Computed values

The nitrogen–vacancy pair moving on the oxygen sublattice in ferroelectric orthorhombic HfO2 (path: the lowest for long-range travel along one line, charge +1) was studied in HSE06 (remark: not checked against measurements), where its migration barrier Em equals 1.31 eV.

Within PBEsol on r2SCAN geometries, molybdenum interstitial migration in Ta2C in P-3m1 (remark: not checked against measurements) is found to have an activation energy for migration within the (001) plane of 2.81 eV, an upper bound on the barrier to 3D long-range migration, Em of 3.39 eV and a formation energy of the highest transition state for Mo migration, referenced to bulk Mo of 10.05 eV.

The tin–vacancy pair moving on the ruthenium sublattice in hcp Ru in P6_3/mmc (path: the lowest for long-range travel) was studied in r²SCAN, where its migration barrier Em equals 2.60 eV.

Molybdenum vacancy migration in MoC in P-6m2 (native-atom diffusion, not impurity diffusion) was studied in r²SCAN (remark: not checked against measurements; activation energies built on it missed their lab check), where its 3D migration barrier equals 3.09 eV.